At the SCAN+rVV10 level, a (110)-oriented surface of AlAsInSb (Pmn2₁) (film 7.5 angstroms in thickness) shows a VBM depth below vacuum of 5.2 eV.
At the DFT (PBEsol) level, Ga₂STe₂ (Cm) shows a calculated band-gap energy of 1.3 eV.